When interstitial calcium in antifluorite Ca<sub>2</sub>Ge is calculated with hybrid DFT (HSE06) (remark: further charges may be stable), the (2+/+) double donor level above the valence band is 0.93 eV, the (2+/+) double donor level below the conduction band is 0.10 eV, the (+/0) donor level above the valence band is 1.01 eV and the donor ionization energy (+/0) is 0.02 eV.

When an oxygen vacancy in Li<sub>2</sub>O<sub>2</sub>Pd (Immm) is calculated with hybrid DFT (HSE06), the (+/0) donor level above the valence band is 0.40 eV, the donor ionization energy (+/0) is 2.80 eV, the acceptor ionization energy (0/-) is 2.47 eV and the (0/-) acceptor level below the conduction band is 0.73 eV.

When a niobium vacancy in Ag<sub>3</sub>NbS<sub>2</sub>Se<sub>2</sub> (Cmm2) is calculated with r2SCAN+rVV10 with HSE06 band edges, the (+/0) donor level above the valence band is 0.26 eV, the donor ionization energy (+/0) is 2.03 eV, the acceptor ionization energy (0/-) is 0.99 eV and the (0/-) acceptor level below the conduction band is 1.30 eV.

We ran r2SCAN with HSE06 band edges on interstitial silicon in parawollastonite (CaO<sub>3</sub>Si) (P2<sub>1</sub>/c) and found that its (-/2-) double acceptor level above the valence band is 5.71 eV and its (-/2-) double acceptor level below the conduction band is 0.99 eV.

We ran hybrid DFT (HSE06) on a complex of a fluorine-for-oxygen substitution and a tin-for-silicon substitution in alpha-quartz O<sub>2</sub>Si (P3<sub>2</sub>21) and found that its (+/0) donor level above the valence band is 3.80 eV and its donor ionization energy (+/0) is 3.98 eV.

When a hydrogen interstitial in tetragonal FLaO is calculated with r2SCAN with HSE06 band edges, the (+/-) transition level above the valence band is 3.43 eV and the (+/-) transition level below the conduction band is 2.93 eV.

When a complex of substitutional zinc and a hydrogen interstitial in Si is calculated with hybrid DFT (HSE06), the acceptor ionization energy (0/-) is 0.25 eV and the (0/-) acceptor level below the conduction band is 0.89 eV.

We ran DFT (r2SCAN) on a complex of a magnesium-for-copper substitution and a hydrogen interstitial in cuprite (Cu<sub>2</sub>O) (remark: the host may rearrange around Mg_Cu–H_i(+1); the host may rearrange around Mg_Cu–H_i(0)) and found that its (+/0) donor level above the valence band is -0.26 eV.

When interstitial cesium in CsPo<sub>2</sub>Sb (P2<sub>1</sub>/c) is calculated with r2SCAN+rVV10 with HSE06 band edges, the (+/0) donor level above the valence band is 0.74 eV and the donor ionization energy (+/0) is 0.01 eV.

We ran hybrid DFT (HSE06) on P on Ge's site in half-Heusler TiPtGe (F-43m) (remark: further charges may be stable) and found that its (+/0) donor level above the valence band is 1.47 eV and its donor ionization energy (+/0) is 0.16 eV.

We ran hybrid DFT (HSE06) on interstitial bismuth in Bi<sub>6</sub>O<sub>15</sub>P<sub>2</sub>Zn (C2) (remark: further charges may be stable) and found that its (3+/2+) triple donor level above the valence band is 2.39 eV, its (3+/2+) triple donor level below the conduction band is 1.67 eV, its (2+/+) double donor level above the valence band is 3.00 eV and its (2+/+) double donor level below the conduction band is 1.06 eV.

We ran r2SCAN with HSE06 band edges on a hydrogen interstitial in Ag<sub>3</sub>AuSSe (I2<sub>1</sub>3) and found that its (+/0) donor level above the valence band is 1.00 eV and its donor ionization energy (+/0) is 0.01 eV.

We ran r2SCAN+rVV10 with HSE06 band edges on antisite magnesium on the indium sublattice in InLiMg<sub>2</sub>Se<sub>4</sub> (Pmn2<sub>1</sub>) (remark: further charges may be stable) and found that its acceptor ionization energy (0/-) is 0.82 eV and its (0/-) acceptor level below the conduction band is 2.28 eV.

We ran hybrid DFT (HSE06) on a zirconium-for-polonium substitution in O<sub>2</sub>Po (Fm-3m) (remark: further charges may be stable) and found that its (4+/2+) transition level above the valence band is 0.64 eV, its (4+/2+) transition level below the conduction band is 1.95 eV, its (2+/0) transition level above the valence band is 1.10 eV and its (2+/0) transition level below the conduction band is 1.48 eV.

We ran r2SCAN with HSE06 band edges on Al on Si's site in TiSiO4 (F-43m) (remark: further charges may be stable) and found that its acceptor ionization energy (0/-) is 1.75 eV and its (0/-) acceptor level below the conduction band is 4.10 eV.

When As on Se's site in trigonal Se (P3121) is calculated with DD-RSH-CAM, the acceptor ionization energy (0/-) is 0.84 eV and the (0/-) acceptor level below the conduction band is 0.79 eV.

We ran r2SCAN+rVV10 with HSE06 band edges on Ta vacancy in TaTe4I (P-1) (remark: further charges may be stable) and found that its (3+/+) transition level above the valence band is 0.15 eV and its (3+/+) transition level below the conduction band is 0.53 eV.

We ran DFT (r2SCAN) on a complex of a germanium-for-lanthanum substitution and a nitrogen-for-oxygen substitution in A-La<sub>2</sub>O<sub>3</sub> (remark: Ge_La–N_O(+5) may not be converged) and found that its (5+/3+) transition level above the valence band is 0.69 eV.

When a hydrogen-for-nitrogen substitution in alpha-N<sub>4</sub>Si<sub>3</sub> (2a site at (0, 0, 0.29)) is calculated with r2SCAN with HSE06 band edges (remark: further charges may be stable), the (2+/0) transition level above the valence band is 1.71 eV, the (2+/0) transition level below the conduction band is 4.42 eV, the acceptor ionization energy (0/-) is 4.25 eV, the (0/-) acceptor level below the conduction band is 1.88 eV, the (-/2-) double acceptor level above the valence band is 4.32 eV and the (-/2-) double acceptor level below the conduction band is 1.82 eV.

We ran r2SCAN with HSE06 band edges on O vacancy in Lu3AlO6 (Cmc21) (site 8b at 0.16 0.02 0.27) (remark: further charges may be stable) and found that its (2+/+) double donor level above the valence band is 3.30 eV, its (2+/+) double donor level below the conduction band is 2.49 eV, its (+/0) donor level above the valence band is 4.15 eV and its donor ionization energy (+/0) is 1.64 eV.

We ran PBE0 on a complex of a fluorine-for-oxygen substitution and a strontium-for-hafnium substitution in ferroelectric orthorhombic HfO<sub>2</sub> (remark: the host may rearrange around F_O–Sr_Hf(+2); the host may rearrange around F_O–Sr_Hf(+1)) and found that its (2+/+) double donor level above the valence band is 0.91 eV.

When antisite copper on the barium sublattice in BaCuS<sub>3</sub>Sc (Cmcm) is calculated with hybrid DFT (HSE06), the acceptor ionization energy (0/-) is 0.03 eV and the (0/-) acceptor level below the conduction band is 1.74 eV.

When interstitial H in Dy3CuGeSe7 (P63) is calculated with r2SCAN with HSE06 band edges (remark: 4f levels left out), the (+/-) transition level above the valence band is 1.06 eV and the (+/-) transition level below the conduction band is 0.98 eV.

We ran r2SCAN with HSE06 band edges on a hydrogen interstitial in Ca<sub>2</sub>O<sub>6</sub>PtSn (P2<sub>1</sub>/c) and found that its (+/0) donor level above the valence band is 2.02 eV and its donor ionization energy (+/0) is 0.74 eV.

When antisite lithium on the platinum sublattice in I<sub>6</sub>Li<sub>2</sub>O<sub>18</sub>Pt (P3) is calculated with r2SCAN with HSE06 band edges (remark: further charges may be stable), the (2-/3-) triple acceptor level above the valence band is 1.50 eV and the (2-/3-) triple acceptor level below the conduction band is 2.03 eV.

We ran r2SCAN+rVV10 with HSE06 band edges on a fluorine-for-selenium substitution in SeTeZn<sub>2</sub> (P-4m2) and found that its (+/-) transition level above the valence band is 1.39 eV and its (+/-) transition level below the conduction band is 0.59 eV.

When Si on Sc's site next to Zr on Sc's site in cubic Sc2O3 (Ia-3) is calculated with hybrid DFT (HSE06), the (2+/+) double donor level above the valence band is 4.75 eV, the (2+/+) double donor level below the conduction band is 0.94 eV, the (+/0) donor level above the valence band is 4.77 eV, the donor ionization energy (+/0) is 0.93 eV, the acceptor ionization energy (0/-) is 5.34 eV and the (0/-) acceptor level below the conduction band is 0.35 eV.

We ran hybrid DFT (HSE06) on a lithium-for-strontium substitution in Cu<sub>2</sub>O<sub>14</sub>Sr<sub>9</sub>Zn<sub>4</sub> (C2/m) (atomic position 4i: 0.19, 0, 0.07) (remark: further charges may be stable) and found that its acceptor ionization energy (0/-) is 0.79 eV and its (0/-) acceptor level below the conduction band is 2.84 eV.

When a strontium vacancy in O<sub>5</sub>SiSrTi (C2/c) is calculated with hybrid DFT (HSE06) (remark: further charges may be stable), the (4+/2+) transition level above the valence band is 0.86 eV, the (4+/2+) transition level below the conduction band is 3.67 eV, the (2+/2-) transition level above the valence band is 1.24 eV and the (2+/2-) transition level below the conduction band is 3.28 eV.

When F vacancy in Ag2ZnAlF7 (Imma) (site 4e at 0 0.25 0.86) is calculated with r2SCAN with HSE06 band edges, the (+/-) transition level above the valence band is 2.69 eV and the (+/-) transition level below the conduction band is 1.19 eV.

We ran DFT (r2SCAN) on a complex of a nitrogen-for-oxygen substitution and an antimony-for-tin substitution in rutile O<sub>2</sub>Sn (P4<sub>2</sub>/mnm) and found that its (+/0) donor level above the valence band is 0.94 eV.

When Sr on Ag's site in AgBiSCl2 (Cmcm) is calculated with r2SCAN with HSE06 band edges, the (+/0) donor level above the valence band is 1.96 eV and the donor ionization energy (+/0) is 0.00 eV.